DFT results

compound & symmetry & theory & result & experiment \\
\hline
Rb3Dy3HfS8 & R-3m & r2SCAN+rVV10 & electron DOS mass m_de 0.64 mₑ; effective density of states in the conduction band at 300 K 1.3e+19 cm⁻³; energy separation between the two lowest conduction bands 0.25 eV; hole eff. mass 0.86 mₑ; m_dh* 2.0 mₑ; effective density of states in the valence band at 300 K 7.2e+19 cm⁻³ & - \\
Y3Ga5TiO14 & P321 & r2SCAN & electron DOS mass m_de 5.0 mₑ; effective density of states in the conduction band at 300 K 2.8e+20 cm⁻³; energy separation between the two lowest conduction bands 0.27 eV; hole eff. mass 3.0 mₑ; m_dh* 6.4 mₑ; effective density of states in the valence band at 300 K 4.1e+20 cm⁻³ & - \\
Li(N2H4)2(BH4) & Pca2_1 & r2SCAN+rVV10 & electron DOS mass m_de 3.5 mₑ; effective density of states in the conduction band at 300 K 1.7e+20 cm⁻³; energy separation between the two lowest conduction bands 0.00 eV; hole eff. mass 7.4 mₑ; m_dh* 5.9 mₑ; effective density of states in the valence band at 300 K 3.6e+20 cm⁻³ & - \\
β-NaFeO2-type ZnGeN2 & - & r2SCAN & electron DOS mass m_de 0.20 mₑ; effective density of states in the conduction band at 300 K 2.3e+18 cm⁻³; energy separation between the two lowest conduction bands 2.43 eV; hole eff. mass 1.3 mₑ; m_dh* 1.7 mₑ; effective density of states in the valence band at 300 K 5.6e+19 cm⁻³ & - \\
Rb2Ni3Se4 & Fddd & r2SCAN & electron DOS mass m_de 3.7 mₑ; effective density of states in the conduction band at 300 K 1.8e+20 cm⁻³; energy separation between the two lowest conduction bands 0.11 eV; hole eff. mass 1.6 mₑ; m_dh* 4.2 mₑ; effective density of states in the valence band at 300 K 2.2e+20 cm⁻³ & - \\
RbY(SO4)2 & P2/c & r2SCAN & electron DOS mass m_de 13 mₑ; effective density of states in the conduction band at 300 K 1.2e+21 cm⁻³; energy separation between the two lowest conduction bands 0.00 eV; hole eff. mass 15 mₑ; m_dh* 15 mₑ; effective density of states in the valence band at 300 K 1.4e+21 cm⁻³ & - \\
BiMnSbO6 & P-31c & r2SCAN+U & electron DOS mass m_de 2.6 mₑ; effective density of states in the conduction band at 300 K 1e+20 cm⁻³; separation between the lowest conduction band and the next one of the same spin 0.05 eV; hole eff. mass 0.58 mₑ; m_dh* 0.55 mₑ; effective density of states in the valence band at 300 K 1e+19 cm⁻³ & - \\
Nb3SI3Br4 & P3m1 & r2SCAN+rVV10 & electron DOS mass m_de 4.2 mₑ; effective density of states in the conduction band at 300 K 2.2e+20 cm⁻³; energy separation between the two lowest conduction bands 0.77 eV; hole eff. mass 7.1 mₑ; m_dh* 17 mₑ; effective density of states in the valence band at 300 K 1.7e+21 cm⁻³ & - \\
CaZn2MnF8 & I-4 & r2SCAN+U & electron DOS mass m_de 0.32 mₑ; effective density of states in the conduction band at 300 K 4.6e+18 cm⁻³; separation between the lowest conduction band and the next one of the same spin 3.89 eV; absolute energy difference between the majority- and minority-spin conduction band edges 0.29 eV; hole eff. mass 18 mₑ; m_dh* 18 mₑ & - \\
Ca5GaCl5 & C2/m & r2SCAN+rVV10 & electron DOS mass m_de 0.60 mₑ; effective density of states in the conduction band at 300 K 1.2e+19 cm⁻³; energy separation between the two lowest conduction bands 0.08 eV; hole eff. mass 1.0 mₑ; m_dh* 1.9 mₑ; effective density of states in the valence band at 300 K 6.3e+19 cm⁻³ & - \\
C16H14S2 & P-1 & r2SCAN+rVV10 & electron DOS mass m_de 3.3 mₑ; effective density of states in the conduction band at 300 K 1.5e+20 cm⁻³; energy separation between the two lowest conduction bands 0.00 eV; hole eff. mass 4.4 mₑ; m_dh* 4.0 mₑ; effective density of states in the valence band at 300 K 2e+20 cm⁻³ & - \\
SrBiS2F & P4/nmm & r2SCAN+rVV10 & electron DOS mass m_de 1.2 mₑ; effective density of states in the conduction band at 300 K 3.2e+19 cm⁻³; energy separation between the two lowest conduction bands 0.00 eV; hole eff. mass 0.25 mₑ; m_dh* 1.3 mₑ; effective density of states in the valence band at 300 K 3.9e+19 cm⁻³ & - \\
WP4O12 & C2/c & r2SCAN+U & electron DOS mass m_de 19 mₑ; effective density of states in the conduction band at 300 K 2.1e+21 cm⁻³; separation between the lowest conduction band and the next one of the same spin 0.97 eV; m_dh* 20 mₑ; effective density of states in the valence band at 300 K 2.2e+21 cm⁻³; separation of the two highest valence bands in the VBM spin channel 0.16 eV & - \\
ZnNiTe3O8 & C2 & r2SCAN+U & electron DOS mass m_de 3.9 mₑ; effective density of states in the conduction band at 300 K 1.9e+20 cm⁻³; separation between the lowest conduction band and the next one of the same spin 0.03 eV; hole eff. mass 10 mₑ; m_dh* 7.3 mₑ; effective density of states in the valence band at 300 K 5e+20 cm⁻³ & - \\
zincite (ZnO) & - & r2SCAN & electron DOS mass m_de 0.20 mₑ; effective density of states in the conduction band at 300 K 2.2e+18 cm⁻³; energy separation between the two lowest conduction bands 4.51 eV; hole eff. mass 1.9 mₑ; m_dh* 2.9 mₑ; effective density of states in the valence band at 300 K 1.3e+20 cm⁻³ & hole mass 0.58 m_e (wurtzite) \\
GdIn3S6 & P2_1/m & r2SCAN & electron DOS mass m_de 0.20 mₑ; effective density of states in the conduction band at 300 K 2.3e+18 cm⁻³; separation between the lowest conduction band and the next one of the same spin 0.32 eV; absolute energy difference between the majority- and minority-spin conduction band edges 0.02 eV; hole eff. mass 1.4 mₑ; m_dh* 2.0 mₑ & - \\